Relaxed structures from a DFT study of Ga on Hf's site near the interface of amorphous HfO2 on amorphous InGaZn4O7

They can include metastable forms and reference structures, such as a clean host or a free molecule. Learned potentials proposed many of the starting structures, and made any amorphous part.

A periodic cell (Ga12Hf39In11O157Zn44, charge -1), relaxed in r2SCAN:
263
Lattice="11 0 0 0 11 0 0 0 26.5684" pbc="T T T"
O 4.409 8.561 0.089
In 1.244 2.638 0.59
O 10.903 7.17 0.636
O 2.911 6.476 0.671
O 9.676 9.544 0.909
O 6.734 9.012 0.963
Zn 0.166 10.786 1.013
Zn 7.284 7.146 1.164
O 6.142 5.563 1.33
Zn 5.851 1.814 1.363
O 1.376 4.506 1.446
Zn 2.858 8.381 1.415
O 5.136 -0.001 1.524
O 1.823 9.941 1.543
In 7.955 10.561 1.608
O 10.767 1.61 1.911
Zn 4.385 6.022 1.968
Zn 3.267 0.137 2.056
Zn 10.122 7.997 2.229
O 7.729 1.486 2.336
O 2.513 1.925 2.279
Zn 5.486 9.206 2.548
O 5.387 3.239 2.573
Ga 9.252 2.389 2.744
O 8.869 4.159 2.687
Zn 6.894 4.383 2.708
O 8.384 7.297 2.821
O 4.223 7.819 2.867
Zn 1.442 5.188 3.192
Zn 0.952 1.859 3.573
In 3.658 3.198 3.618
O 3.426 5.432 3.616
O 7.021 10 3.608
O 0.094 6.508 3.678
O 10.247 9.186 3.94
O 3.957 10.631 3.952
In 9.014 5.739 4.13
Zn 5.751 0.308 4.352
O 1.678 3.514 4.399
O 9.949 1.896 4.468
Zn 8.175 8.731 4.489
O 7.058 4.912 4.632
Ga 3.614 7.064 4.585
O 2.183 8.365 4.583
Zn 10.141 10.968 4.711
Ga 0.4 7.96 4.778
O 1.261 0.338 5.039
O 4.956 2.102 5.008
Ga 2.727 10.064 5.125
Zn 6.291 3.399 5.454
O 8.251 7.226 5.693
O 5.029 7.408 5.71
Zn 1.026 4.693 5.881
O 10.02 4.975 5.861
Zn 9.538 3.079 6.066
Zn 6.507 6.173 6.109
O 8.883 10.423 6.095
O 2.345 6.094 6.276
O 5.985 10.883 6.361
Ga 1.176 1.38 6.593
O 0.077 7.952 6.582
Zn 4.647 1.336 6.749
O 7.742 2.444 6.705
Zn 5.343 9.02 6.737
Ga 7.664 0.529 6.921
O 0.439 3.014 6.904
O 5.338 4.534 6.891
O 3.289 9.546 6.852
In 9.456 6.589 7.33
O 2.831 1.172 7.389
Zn 10.182 9.59 7.359
Zn 3.685 5.311 7.475
Zn 1.972 7.667 7.551
O 0.113 0.315 7.678
O 7.623 5.542 7.981
O 6.335 8.366 8.334
In 6.58 3.666 8.411
Ga 2.662 10.488 8.445
O 5.224 2.035 8.49
O 7.694 0.29 8.735
Zn 0.638 3.899 8.697
O 10.688 5.588 8.724
O 9.396 8.414 8.745
O 3.49 6.914 8.837
O 1.466 9.108 8.826
O 2.599 4.164 8.891
Zn 3.313 2.376 9.208
Ga 0.241 0.943 9.418
Zn 4.631 8.373 9.452
Zn 5.745 0.564 9.615
In 6.737 6.474 9.616
O 4.194 10.271 9.578
O 2.043 0.795 9.823
O 10.669 2.612 9.795
In 7.702 9.361 9.797
O 5.35 4.905 10.037
In 10.954 8.962 10.304
Zn 8.275 1.364 10.428
O 7.371 3.13 10.4
O 10.107 10.9 10.372
In 3.296 5.53 10.451
Ga 10.29 5.928 10.462
O 8.441 6.131 10.878
O 6.066 8.02 10.85
O 4.087 2.109 11.036
O 6.904 0.004 11.089
O 0.545 7.127 11.06
Zn 5.58 3.374 11.378
O 8.949 8.88 11.492
In 3.336 10.995 11.529
Zn 8.425 4.274 11.632
O 10.43 4.556 11.707
Zn 10.771 2.627 11.761
O 1.589 9.806 11.911
O 2.309 4.613 12.086
O 3.721 6.934 12.05
Zn 2.07 7.968 12.169
O 9.083 1.603 12.298
Zn 9.43 10.635 12.25
Zn 2.748 2.674 12.385
Zn 8.331 7.395 12.553
Ga 5.178 7.957 12.583
O 4.731 9.75 12.573
O 1.032 1.818 12.936
Zn 6.389 10.795 12.948
Zn 0.569 5.442 13.069
O 5.155 4.026 13.186
O 6.573 7.031 13.403
O 3.734 0.932 13.465
O 8.185 4.103 13.549
Zn 3.475 5.093 13.664
Zn 1.058 10.859 13.691
O 6.543 1.623 13.796
O 1.411 7.103 13.762
Ga 8.276 2.276 13.885
O 9.563 6.645 13.889
O 10.224 9.954 13.87
Zn 6.5 5.096 13.986
Zn 10.761 8.104 14.341
O 7.201 9.598 14.274
O 2.956 3.193 14.367
O 10.926 4.248 14.601
Zn 4.092 10.256 14.6
Hf 4.807 2.237 14.701
O 4.544 8.193 14.694
O 2.204 9.703 14.869
Hf 1.138 2.682 14.983
O 9.323 1.511 15.188
Hf 9.286 5.224 15.351
Hf 2.594 7.695 15.416
Hf 8.775 10.337 15.382
O 3.114 5.743 15.483
Hf 6.541 7.853 15.519
O 0.998 0.832 15.558
O 7.289 5.902 15.609
O 4.776 0.679 16.032
O 5.093 3.746 16.087
O 0.662 7.895 16.147
O 8.489 8.354 16.126
O 8.151 3.728 16.202
O 7.547 0.444 16.565
O 10.293 9.982 16.614
O 1.837 3.321 16.762
Hf 1.349 10.265 16.866
O 5.415 6.57 17.009
O 5.901 9.107 16.994
O 9.831 6.014 17.119
Hf 3.411 4.617 17.199
O 2.942 8.753 17.173
Hf 8.721 2.069 17.27
Hf 6.627 4.725 17.415
Hf 10.119 8.031 17.471
Hf 5.864 0.085 17.684
O 10.234 3.48 17.925
O 1.954 0.718 18.036
Hf 4.519 7.918 18.176
O 10.16 1.006 18.295
O 7.293 2.931 18.406
O 3.019 6.237 18.408
Hf 0.909 2.318 18.506
O 4.95 4.308 18.556
O 0.435 9.303 18.606
O 7.731 5.859 18.768
O 7.545 0.385 19.046
O 8.79 8.667 18.955
O 4.789 9.855 18.975
O 2.458 3.748 19.08
O 5.08 1.461 19.18
Hf 9.664 5.085 19.168
O 0.27 6.763 19.366
Hf 9.366 10.644 19.621
O 5.616 7.397 19.854
Hf 4.215 3.165 20.108
Hf 1.864 5.538 20.136
O 0.202 4.334 20.349
Hf 7.674 7.599 20.266
O 0.695 1.784 20.439
Hf 7.304 2.046 20.441
O 8.785 3.633 20.406
Hf 1.072 8.666 20.379
O 2.448 10.19 20.561
Hf 4.387 10.948 20.564
O 2.69 7.418 20.854
O 9.089 1.163 20.952
O 9.015 6.339 20.968
O 10.895 10.229 21.016
O 5.911 3.453 21.125
O 3.347 1.614 21.17
O 8.351 9.507 21.31
O 6.2 0.499 21.417
O 3.31 4.626 21.376
Hf 10.259 2.819 21.547
Hf 4.684 7.386 21.722
Hf 1.611 0.589 21.835
O 4.761 9.431 21.899
O 10.972 7.91 22.078
O 6.747 7.925 22.168
O 1.237 5.728 22.394
O 5.661 5.858 22.613
O 7.637 2.463 22.711
Hf 6.669 9.988 22.653
O 1.193 2.818 22.782
Hf 9.909 6.15 22.775
Hf 9.967 9.803 22.854
O 10.895 0.746 23.04
O 10.079 4.18 23.025
O 1.583 9.552 22.997
Hf 6.375 4.04 23.076
Hf 2.491 4.243 23.266
Hf 1.602 7.53 23.425
O 3.642 7.414 23.456
O 2.637 0.722 23.645
O 4.439 3.42 23.62
O 8.063 5.439 23.602
O 8.305 10.751 23.636
O 8.942 7.991 23.708
Hf 7.017 7.079 24.158
O 5.725 0.627 24.273
Ga 0.419 1.997 24.428
O 6.138 8.946 24.499
Hf 7.756 1.466 24.602
O 10.973 6.715 24.619
Hf 4.048 1.771 24.825
O 2.389 5.633 24.804
O 10.74 9.638 24.798
O 9.613 2.078 24.941
Zn 9.206 4.043 24.877
Hf 1.863 10.311 24.929
O 7.128 3.461 25.056
O 2.169 2.882 25.156
O 5.568 6.036 25.258
O 2.091 8.32 25.306
Hf 3.872 7.076 25.491
Hf 9.83 8.11 25.721
O 3.637 10.96 25.83
O 0.863 0.81 25.984
O 10.836 4.178 25.963
O 8.1 7.131 25.96
Hf 5.557 10.167 26.078
O 7.258 0.44 26.341
Zn 5.871 4.346 26.319
O 4.884 2.647 26.42
Hf 1.01 5.707 26.396

A periodic cell (Ga12Hf39In11O157Zn44, charge +1), relaxed in r2SCAN:
263
Lattice="11 0 0 0 11 0 0 0 26.5684" pbc="T T T"
O 4.405 8.536 0.125
O 10.925 7.018 0.549
O 2.937 6.441 0.608
In 1.511 2.591 0.705
Zn 0.105 10.85 0.941
O 9.756 9.437 0.954
Zn 7.34 7.041 1.145
O 6.707 8.874 1.053
O 1.881 10.024 1.152
O 6.13 5.506 1.315
Zn 2.821 8.372 1.366
Zn 6.018 1.718 1.495
O 1.253 4.509 1.517
O 5.225 10.955 1.551
In 8.015 10.356 1.715
O 10.851 1.582 1.933
Zn 3.32 0.087 2.013
Zn 4.373 6.013 1.957
Zn 10.173 7.834 2.196
O 7.834 1.339 2.33
O 2.591 1.84 2.427
O 5.349 3.203 2.457
Zn 5.47 9.102 2.639
Ga 9.31 2.333 2.733
O 8.839 4.08 2.687
Zn 6.874 4.324 2.715
O 8.416 7.203 2.774
O 4.122 7.784 2.848
Zn 1.446 5.17 3.249
Zn 0.976 1.837 3.632
O 3.453 5.383 3.607
In 3.705 3.184 3.679
O 0.088 6.511 3.663
O 7.008 9.908 3.656
O 10.219 9.171 3.942
O 3.97 10.544 3.918
In 9.004 5.691 4.127
Zn 5.747 0.246 4.375
O 1.708 3.499 4.439
O 9.98 1.869 4.48
O 7.033 4.881 4.608
Ga 3.561 7.015 4.617
O 2.152 8.358 4.568
Zn 8.225 8.763 4.625
Zn 10.165 10.947 4.733
Ga 0.372 7.956 4.784
O 5.017 2.071 4.988
O 1.277 0.306 5.059
Ga 2.735 10.034 5.127
Zn 6.355 3.362 5.502
O 8.246 7.176 5.692
O 5.03 7.402 5.664
Zn 1.037 4.681 5.903
O 10.031 4.954 5.851
Zn 9.563 3.054 6.079
Zn 6.487 6.152 6.086
O 8.877 10.368 6.096
O 2.38 6.1 6.23
O 5.986 10.861 6.369
Ga 1.183 1.371 6.602
O 0.074 7.924 6.589
Zn 4.665 1.329 6.749
O 7.765 2.413 6.703
Zn 5.338 8.989 6.731
Ga 7.674 0.5 6.924
O 0.454 3.009 6.919
O 5.338 4.515 6.879
O 3.294 9.519 6.852
In 9.451 6.565 7.335
O 2.846 1.155 7.375
Zn 10.214 9.572 7.387
Zn 3.69 5.302 7.476
Zn 1.973 7.673 7.545
O 0.076 0.334 7.668
O 7.621 5.521 7.979
O 6.337 8.351 8.326
In 6.571 3.668 8.427
Ga 2.663 10.483 8.439
O 5.223 2.032 8.489
O 7.692 0.28 8.737
Zn 0.637 3.895 8.714
O 10.694 5.585 8.727
O 3.474 6.918 8.825
O 9.394 8.401 8.756
O 1.436 9.126 8.801
O 2.602 4.168 8.874
Zn 3.307 2.375 9.197
Ga 0.228 0.946 9.413
Zn 4.628 8.373 9.432
Zn 5.745 0.555 9.608
In 6.733 6.479 9.6
O 4.189 10.268 9.575
O 2.034 0.796 9.805
O 10.668 2.615 9.808
In 7.707 9.361 9.797
O 5.341 4.913 10.026
In 10.951 8.967 10.312
Zn 8.273 1.36 10.426
O 7.36 3.125 10.404
In 3.285 5.534 10.441
O 10.101 10.904 10.377
Ga 10.287 5.936 10.461
O 6.05 8.025 10.841
O 8.433 6.143 10.868
O 4.06 2.117 11.032
O 6.897 0.003 11.088
O 0.551 7.13 11.059
Zn 5.566 3.368 11.361
In 3.322 0.006 11.511
O 8.946 8.898 11.503
Zn 8.418 4.282 11.612
O 10.418 4.567 11.713
Zn 10.766 2.639 11.768
O 1.58 9.814 11.911
O 2.287 4.615 12.069
O 3.712 6.921 12.079
Zn 2.062 7.975 12.169
O 9.08 1.608 12.294
Zn 9.434 10.645 12.263
Zn 2.73 2.684 12.393
Zn 8.303 7.409 12.529
Ga 5.167 7.977 12.56
O 4.715 9.771 12.58
Zn 6.396 10.799 12.945
O 1.009 1.83 12.973
Zn 0.57 5.46 13.058
O 5.131 4.031 13.16
O 6.552 7.064 13.403
O 3.696 0.961 13.453
O 8.169 4.119 13.534
Zn 3.47 5.133 13.617
Zn 1.051 10.884 13.691
O 6.531 1.635 13.784
O 1.392 7.134 13.774
Ga 8.263 2.287 13.858
Zn 6.474 5.12 13.935
O 9.553 6.684 13.85
O 10.216 9.986 13.908
Zn 10.746 8.13 14.333
O 7.171 9.619 14.306
O 2.934 3.224 14.381
O 10.931 4.277 14.616
Zn 4.085 10.288 14.585
Hf 4.794 2.261 14.676
O 4.529 8.236 14.714
O 2.192 9.751 14.872
Hf 1.125 2.699 14.995
O 9.32 1.544 15.176
Hf 9.266 5.266 15.288
O 3.093 5.78 15.442
Hf 2.594 7.745 15.403
Hf 8.761 10.317 15.414
Hf 6.521 7.87 15.527
O 0.971 0.862 15.624
O 7.245 5.911 15.578
O 4.766 0.701 16.01
O 5.064 3.787 16.032
O 8.481 8.354 16.132
O 8.181 3.772 16.194
O 0.654 7.99 16.157
O 7.555 0.467 16.575
O 10.251 10.018 16.72
O 1.842 3.3 16.812
Hf 1.315 10.272 16.874
O 5.38 6.597 17.009
O 5.88 9.122 17.032
Hf 3.363 4.66 17.122
O 9.794 6.028 17.053
Hf 8.755 2.095 17.182
O 2.927 8.788 17.169
Hf 6.59 4.739 17.335
Hf 10.142 7.998 17.507
Hf 5.834 0.081 17.666
O 10.256 3.52 18.024
O 1.912 0.689 18.129
Hf 4.481 7.954 18.191
O 7.222 2.836 18.266
O 10.119 1.058 18.369
O 2.979 6.263 18.365
O 4.877 4.305 18.481
Hf 0.889 2.304 18.552
O 7.689 5.802 18.692
O 0.44 9.303 18.695
O 8.79 8.678 18.953
O 4.687 9.918 19.001
O 7.45 0.246 19.051
Hf 9.572 5.129 19.129
O 5.083 1.514 19.205
O 2.279 3.842 19.188
O 0.178 6.674 19.183
Hf 9.324 10.615 19.627
O 5.63 7.451 19.854
Hf 4.139 3.268 20.051
Hf 1.806 5.702 20.075
Hf 7.183 2.006 20.218
O 8.641 3.622 20.327
Hf 7.655 7.738 20.32
Hf 1.126 8.933 20.487
Hf 4.365 0.049 20.593
O 0.604 2.049 20.583
O 2.707 7.579 20.704
O 2.409 10.425 20.726
O 10.905 4.688 20.771
O 8.915 1.155 20.898
O 8.935 6.41 20.923
O 5.899 3.438 21.032
O 10.84 10.413 21.108
O 3.317 1.771 21.183
O 3.46 4.857 21.266
O 8.339 9.568 21.326
O 6.162 0.607 21.473
Hf 9.949 2.772 21.578
Hf 4.694 7.468 21.7
O 4.759 9.498 21.896
Hf 1.593 0.854 22.005
O 10.991 7.941 22.019
O 6.731 8.016 22.189
O 1.398 5.86 22.353
Hf 10.225 5.973 22.421
O 5.74 5.927 22.619
Hf 6.655 10.094 22.72
O 7.926 2.697 22.768
Hf 6.378 4.081 22.864
Hf 9.946 9.956 22.976
O 10.793 1.113 23.088
O 1.422 9.721 23.077
O 1.633 2.889 23.216
O 10.341 4.006 23.219
Hf 2.759 4.448 23.17
O 8.286 5.518 23.396
O 3.595 7.417 23.389
Hf 1.56 7.675 23.464
O 4.575 3.425 23.58
O 8.305 10.97 23.635
O 2.762 0.721 23.724
O 8.884 8.28 23.803
Hf 7.122 7.117 24.127
O 5.81 0.5 24.237
Zn 8.902 4.008 24.426
O 10.982 6.707 24.482
O 6.078 8.861 24.52
Ga 0.184 2.346 24.564
O 2.515 5.623 24.797
Hf 7.573 1.458 24.88
Hf 4.146 1.778 24.856
O 7.104 3.661 24.9
O 10.748 9.74 24.913
Hf 1.904 10.418 25.076
O 9.376 2.322 25.228
O 5.627 6.068 25.249
O 2.131 8.375 25.293
Hf 3.931 7.104 25.431
O 0.473 3.826 25.712
Hf 9.882 8.08 25.684
O 0.874 1.013 25.897
O 8.157 7.054 25.937
O 3.757 10.986 25.873
O 3.15 2.914 26.037
Hf 5.603 10.07 26.136
O 5.832 2.316 26.203
O 7.449 0.106 26.343
Zn 5.936 4.373 26.301
Hf 1.142 5.585 26.391

A periodic cell (Ga12Hf39In11O157Zn44, net moment 1 μB), relaxed in r2SCAN:
263
Lattice="11 0 0 0 11 0 0 0 26.5684" pbc="T T T"
O 4.401 8.626 0.114
O 10.945 7.125 0.592
In 1.424 2.627 0.729
O 2.929 6.516 0.651
O 6.756 8.985 0.931
O 9.712 9.53 0.921
Zn 0.102 10.897 0.878
Zn 7.316 7.128 1.127
O 1.845 10.051 1.192
O 6.135 5.574 1.301
Zn 5.898 1.799 1.445
Zn 2.831 8.434 1.383
O 1.256 4.549 1.516
O 5.16 10.997 1.523
In 7.974 10.516 1.62
O 10.803 1.619 1.908
Zn 3.278 0.135 2.023
Zn 4.383 6.033 1.962
Zn 10.15 7.959 2.206
O 7.757 1.456 2.328
O 2.54 1.892 2.431
O 5.327 3.276 2.52
Zn 5.494 9.175 2.498
O 8.845 4.153 2.65
Ga 9.27 2.392 2.714
Zn 6.867 4.383 2.688
O 8.399 7.283 2.793
O 4.176 7.844 2.835
Zn 1.442 5.214 3.259
Zn 0.939 1.872 3.643
O 3.43 5.452 3.62
O 7.007 9.969 3.592
In 3.676 3.217 3.696
O 0.075 6.535 3.675
O 10.233 9.195 3.929
O 3.924 10.618 3.929
In 9.006 5.725 4.114
Zn 5.725 0.257 4.352
O 1.684 3.541 4.445
O 9.952 1.907 4.452
Zn 8.176 8.707 4.461
O 7.044 4.904 4.607
Ga 3.604 7.099 4.563
O 2.157 8.381 4.569
Zn 10.121 10.972 4.704
Ga 0.373 7.976 4.789
O 4.987 2.089 5.003
O 1.24 0.332 5.065
Ga 2.712 10.072 5.135
Zn 6.323 3.388 5.467
O 8.236 7.214 5.677
O 5.022 7.421 5.684
Zn 1.009 4.7 5.923
O 10.007 4.973 5.854
Zn 9.533 3.076 6.068
Zn 6.489 6.169 6.084
O 8.876 10.435 6.095
O 2.323 6.104 6.298
O 5.976 10.876 6.357
Ga 1.162 1.376 6.618
O 0.053 7.957 6.59
Zn 4.644 1.333 6.748
O 7.74 2.443 6.706
Zn 5.335 9.016 6.738
Ga 7.653 0.529 6.92
O 0.414 3.006 6.922
O 5.33 4.537 6.876
O 3.288 9.555 6.851
In 9.438 6.587 7.324
O 2.828 1.178 7.393
Zn 10.158 9.594 7.361
Zn 3.678 5.313 7.472
Zn 1.946 7.65 7.571
O 0.111 0.302 7.699
O 7.612 5.54 7.977
O 6.327 8.364 8.334
In 6.567 3.673 8.411
Ga 2.652 10.483 8.445
O 5.219 2.039 8.485
O 7.683 0.291 8.735
Zn 0.626 3.901 8.712
O 10.676 5.592 8.726
O 9.382 8.413 8.749
O 3.486 6.909 8.846
O 1.471 9.094 8.838
O 2.588 4.163 8.889
Zn 3.303 2.374 9.202
Ga 0.233 0.943 9.432
Zn 4.619 8.376 9.442
Zn 5.736 0.567 9.61
In 6.725 6.478 9.607
O 4.189 10.272 9.577
O 2.035 0.788 9.826
O 10.668 2.612 9.812
In 7.692 9.365 9.796
O 5.342 4.905 10.031
In 10.942 8.957 10.299
Zn 8.265 1.365 10.423
O 7.362 3.13 10.399
O 10.098 10.895 10.377
In 3.288 5.522 10.451
Ga 10.276 5.93 10.464
O 6.046 8.019 10.849
O 8.425 6.133 10.877
O 4.07 2.11 11.031
O 6.891 0.005 11.088
O 0.532 7.127 11.07
Zn 5.569 3.366 11.363
O 8.932 8.885 11.497
In 3.326 10.994 11.519
Zn 8.413 4.276 11.627
O 10.415 4.562 11.717
Zn 10.767 2.635 11.773
O 1.582 9.807 11.922
O 2.289 4.605 12.084
O 3.709 6.91 12.084
Zn 2.061 7.966 12.168
Zn 9.425 10.638 12.247
O 9.078 1.606 12.291
Zn 2.739 2.672 12.396
Zn 8.306 7.399 12.543
Ga 5.166 7.958 12.571
O 4.71 9.75 12.585
Zn 6.38 10.79 12.941
O 1.013 1.826 12.973
Zn 0.569 5.449 13.064
O 5.137 4.02 13.169
O 6.551 7.034 13.408
O 3.712 0.95 13.453
O 8.18 4.109 13.553
Zn 3.471 5.114 13.64
Zn 1.054 10.87 13.693
O 6.539 1.622 13.789
O 1.397 7.118 13.774
Ga 8.271 2.278 13.865
O 9.554 6.669 13.871
O 10.215 9.975 13.88
Zn 6.482 5.094 13.962
Zn 10.753 8.124 14.323
O 7.164 9.594 14.283
O 2.944 3.209 14.391
O 10.934 4.27 14.628
Zn 4.084 10.271 14.597
Hf 4.8 2.24 14.684
O 4.525 8.204 14.716
O 2.195 9.73 14.883
Hf 1.133 2.691 14.997
O 9.325 1.527 15.176
Hf 9.282 5.259 15.329
Hf 2.589 7.718 15.416
Hf 8.747 10.326 15.373
O 3.094 5.756 15.469
Hf 6.513 7.843 15.524
O 0.985 0.851 15.611
O 7.264 5.889 15.599
O 4.768 0.684 16.019
O 5.086 3.764 16.047
O 8.475 8.343 16.108
O 8.207 3.754 16.224
O 0.651 7.962 16.15
O 7.544 0.462 16.548
O 10.243 10.008 16.642
O 1.842 3.291 16.816
Hf 1.311 10.264 16.87
O 5.391 6.562 17.015
O 5.882 9.098 17.013
O 9.828 6.021 17.107
Hf 8.753 2.062 17.218
Hf 3.382 4.632 17.16
O 2.913 8.752 17.193
Hf 6.606 4.7 17.367
Hf 10.101 8.024 17.459
Hf 5.85 0.064 17.674
O 1.938 0.672 18.111
O 10.27 3.507 18.051
Hf 4.492 7.915 18.192
O 10.155 1.03 18.332
O 7.248 2.829 18.314
O 3.007 6.228 18.387
Hf 0.913 2.287 18.543
O 4.901 4.258 18.51
O 0.344 9.354 18.649
O 7.698 5.779 18.724
O 8.761 8.628 18.927
O 7.494 0.245 19.017
O 4.729 9.868 18.987
O 5.105 1.463 19.217
O 2.328 3.793 19.194
Hf 9.584 5.096 19.173
O 0.29 6.793 19.319
Hf 9.357 10.571 19.584
O 5.637 7.406 19.852
Hf 4.197 3.208 20.095
Hf 1.846 5.619 20.135
Hf 7.215 1.962 20.296
Hf 7.671 7.668 20.317
O 8.668 3.6 20.36
Hf 1.05 8.714 20.388
O 0.647 2.006 20.572
O 2.41 10.229 20.63
Hf 4.359 10.955 20.583
O 10.951 4.646 20.743
O 2.708 7.495 20.756
O 8.979 1.084 20.865
O 8.959 6.346 20.942
O 3.296 1.663 21.142
O 5.922 3.392 21.098
O 10.874 10.302 21.058
O 3.506 4.836 21.27
O 8.368 9.497 21.298
O 6.167 0.515 21.441
Hf 9.987 2.702 21.589
Hf 4.719 7.382 21.705
Hf 1.583 0.647 21.859
O 4.755 9.423 21.903
O 10.97 7.849 22.028
O 6.749 7.975 22.187
O 1.408 5.774 22.404
Hf 10.213 5.854 22.474
O 5.796 5.879 22.622
O 7.903 2.537 22.676
Hf 6.662 10.031 22.706
Hf 9.977 9.857 22.929
O 10.894 1.109 23.013
Hf 6.57 4.066 22.953
O 1.347 9.646 23.045
O 10.358 3.899 23.204
Hf 2.914 4.543 23.251
O 3.602 7.288 23.389
Hf 1.564 7.618 23.443
O 8.337 5.485 23.484
O 2.761 0.576 23.569
O 1.916 2.949 23.602
O 4.687 3.476 23.607
O 8.335 10.898 23.57
O 8.909 8.266 23.808
Hf 7.15 7.088 24.122
O 5.769 0.594 24.225
Ga 0.246 2.385 24.493
O 10.998 6.711 24.529
O 6.119 8.906 24.51
Hf 7.728 1.497 24.665
Hf 4.018 1.804 24.68
Zn 9.187 4.114 24.883
O 2.511 5.647 24.889
O 10.738 9.78 24.917
O 7.195 3.591 24.956
Hf 1.871 10.417 25.004
O 9.497 2.133 25.187
O 5.628 6.127 25.242
O 2.156 8.398 25.244
Hf 3.933 7.159 25.474
Hf 9.872 8.12 25.697
O 3.695 0.044 25.801
O 0.225 3.959 25.757
O 0.956 1.075 25.864
O 8.195 7.035 25.943
O 3.096 2.971 26.049
Hf 5.57 10.202 26.062
Zn 5.917 4.415 26.245
O 7.305 0.384 26.331
O 5.274 2.542 26.285
Hf 1.109 5.667 26.421
